Calculated properties

crystal & space group & functional & remark & electron effective mass [m_0] \\
\hline
BiAsSeTe$_2$ & R$\bar{3}$m, no. 166 & HSE06 hybrid DFT & - & 0.10 \\
SnZr$_2$Pb$_3$O$_9$ & P3m1, no. 156 & AM05 & - & 0.37 \\
Be$_2$Si$_2$P$_3$Sb & C2, no. 5 & LAK & - & 0.32 \\
Mn$_2$F$_3$I & Cm, no. 8 & r²SCAN+rVV10 & not the ground state & 0.44 \\